Calculated properties

Crystal & Symmetry & Functional & Result \\
\hline
PbSb$_4$S$_7$ & P2$_1$/m, monoclinic & r2SCAN+rVV10 & minimum antimony–sulfur bond distance d$_{min}$ 2.42 angstrom; minimum lead–sulfur bond distance d$_{min}$ 2.81 angstrom \\
PuSe2IBr & P-1 & r2SCAN+rVV10 & NN Se–Se separation 2.31 angstrom; minimum plutonium–bromine bond distance d$_{min}$ 2.87 angstrom; minimum plutonium–iodine bond distance d$_{min}$ 3.11 angstrom \\
Co$_5$IrGa$_6$ & Cmmm, orthorhombic & DFT (r2SCAN) & minimum cobalt–gallium bond distance d$_{min}$ 2.44 angstrom; minimum iridium–gallium bond distance d$_{min}$ 2.55 angstrom \\
TlCdCo$_2$Cl$_8$ & P$\bar{1}$, triclinic & r2SCAN+U+rVV10 & minimum cobalt–chlorine bond distance d$_{min}$ 2.20 angstrom; minimum cadmium–chlorine bond distance d$_{min}$ 2.61 angstrom; minimum thallium–chlorine bond distance d$_{min}$ 3.44 angstrom \\
Lu$_3$TaO$_7$ & P$\bar{1}$, triclinic & DFT (r2SCAN) & minimum tantalum–oxygen bond distance d$_{min}$ 1.95 angstrom; minimum lutetium–oxygen bond distance d$_{min}$ 2.14 angstrom \\
Y$_2$CO & C2/c, monoclinic & DFT (r2SCAN) & minimum yttrium–carbon bond distance d$_{min}$ 2.45 angstrom; minimum yttrium–oxygen bond distance d$_{min}$ 2.48 angstrom \\
Gd$_6$FeBi$_2$ & P$\bar{6}$2m, hexagonal & r2SCAN+rVV10 & minimum gadolinium–iron bond distance d$_{min}$ 2.89 angstrom; minimum gadolinium–bismuth bond distance d$_{min}$ 3.28 angstrom \\
SrCaRh$_2$In$_4$ & Amm2, orthorhombic & DFT (r2SCAN) & minimum rhodium–indium bond distance d$_{min}$ 2.75 angstrom; minimum calcium–rhodium bond distance d$_{min}$ 2.94 angstrom; minimum strontium–rhodium bond distance d$_{min}$ 2.95 angstrom \\
Cr3V(PO4)6 & P1 & r2SCAN+U & minimum phosphorus–oxygen bond distance d$_{min}$ 1.51 angstrom; minimum chromium–oxygen bond distance d$_{min}$ 1.80 angstrom; minimum vanadium–oxygen bond distance d$_{min}$ 1.82 angstrom \\
Ca6Pt3Ag & P21/m & DFT (r2SCAN) & minimum calcium–platinum bond distance d$_{min}$ 2.83 angstrom; minimum platinum–silver bond distance d$_{min}$ 2.86 angstrom; NN Pt–Pt separation 2.89 angstrom \\
Ce$_4$CuOS$_6$ & P6$_3$mc, hexagonal & DFT (r2SCAN) & minimum copper–sulfur bond distance d$_{min}$ 2.20 angstrom; minimum cerium–oxygen bond distance d$_{min}$ 2.37 angstrom; minimum cerium–sulfur bond distance d$_{min}$ 2.79 angstrom \\
ZrV$_4$Ru$_5$ & P4/mmm, tetragonal & DFT (r2SCAN) & minimum vanadium–ruthenium bond distance d$_{min}$ 2.48 angstrom; minimum zirconium–ruthenium bond distance d$_{min}$ 2.98 angstrom \\
Ba$_2$MgZrSe$_5$ & Cmc2$_1$, orthorhombic & r2SCAN+rVV10 & minimum magnesium–selenium bond distance d$_{min}$ 2.48 angstrom; minimum zirconium–selenium bond distance d$_{min}$ 2.61 angstrom; minimum barium–selenium bond distance d$_{min}$ 3.17 angstrom \\
chromium mononitride (CrN) & I4/m, tetragonal & DFT (r2SCAN) & minimum chromium–nitrogen bond distance d$_{min}$ 1.87 angstrom \\
Pd6Ga2As & P-62m & DFT (r2SCAN) & minimum palladium–arsenic bond distance d$_{min}$ 2.48 angstrom; minimum palladium–gallium bond distance d$_{min}$ 2.51 angstrom \\
RbEuGaTe$_3$ & Cmcm, orthorhombic & r2SCAN+rVV10 & minimum gallium–tellurium bond distance d$_{min}$ 2.61 angstrom; minimum europium–tellurium bond distance d$_{min}$ 3.21 angstrom; minimum rubidium–tellurium bond distance d$_{min}$ 3.68 angstrom \\